DFT results

vdW-DF-C09 predicts that MoSi3C4 [P1] has a DOS within ~0.4 eV of EF of 0.334 states/eV per atom.

SCAN predicts that HfTi3Ge2 (hafnium titanium germanide) [Fmm2] has a DOS within ~0.4 eV of EF of 0.916 states/eV per atom.

HSE06+BSE predicts that a free-standing 2D crystal of GaSF [Pnnm] (2 monolayers) has a ground-state direct-exciton binding energy of 0.850 eV and an EX (lowest bright state) of 4.172 eV.

HSE06 predicts that AuPO4 [C2/c] has a calculated energy band gap of 3.56 eV.

TASK predicts that a free-standing 2D crystal of PbZnTe2 (lead zinc telluride) [P3m1] (layer count 1) has an electron band mass of 0.17 m_e.

HSE06+D3(BJ) predicts that Mo3NbS4Se4 [Cm] has a DOS within ~0.4 eV of EF of 0.211 states/eV per atom.

HSE06 predicts that the (11-20) ScYCS surface [R3m] (7.1 Å thick layer) has a calculated energy band gap of 1.40 eV.

r2SCAN predicts that a neutral Cd vacancy in PbCdSn2Te4 [P2/m] (32-atom cell) has a calculated occupied-unoccupied gap of 0.000 eV.